Calculated properties

| formula | space group | system | functional | result |
|---|---|---|---|---|
| LiMgY2 | P4mm, tetragonal | - | r2SCAN meta-GGA | near-Fermi-level density of states (DOS, window half-width ≈ 0.2 eV) 1.203 states/eV per atom; average band velocity magnitude at EF 2.252 10⁵ m/s; isotropically averaged Drude plasma energy 2.993 eV; ab-plane unscreened plasma frequency 3.203 eV; intraband plasma energy for polarisation parallel to the c axis 2.521 eV; mean ρ0 × λ over crystal directions 14.97 10⁻¹⁶ Ω m² |
| CuInNi | Imma, orthorhombic | - | GGA-PBEsol | near-Fermi-level density of states (DOS, window half-width ≈ 0.2 eV) 0.422 states/eV per atom; G_VRH 50.37 GPa; polycrystalline Young's modulus (Hill) 131.6 GPa; isotropically averaged Drude plasma energy 4.132 eV; mean ρ0 × λ over crystal directions 15.45 10⁻¹⁶ Ω m²; Poisson's ratio from the Hill-averaged bulk and shear moduli 0.306 |
| HfTa2W5 | P-4m2, tetragonal | - | PBEsol+SOC | near-Fermi-level density of states (DOS, window half-width ≈ 0.2 eV) 0.680 states/eV per atom |
| AgMo6Pt | Pm-3, cubic | - | WC | near-Fermi-level density of states (DOS, window half-width ≈ 0.2 eV) 0.822 states/eV per atom |
| Sr2AgO4 | I4/mmm | - | HSE06 hybrid DFT | near-Fermi-level density of states (DOS, window half-width ≈ 0.2 eV) 0.057 states/eV per atom |
| KBaHf2O6 | Fm-3m | - | HSE06 hybrid DFT | near-Fermi-level density of states (DOS, window half-width ≈ 0.2 eV) 0.516 states/eV per atom |
| Ag5Ni | Cmmm, orthorhombic | -0.75% (001) biaxial strain | LDA (VWN) | near-Fermi-level density of states (DOS, window half-width ≈ 0.2 eV) 0.398 states/eV per atom |
| LiPt2Ru | P4/mmm, tetragonal | - | DFT-LDA | near-Fermi-level density of states (DOS, window half-width ≈ 0.2 eV) 0.940 states/eV per atom; average band velocity magnitude at EF 3.796 10⁵ m/s |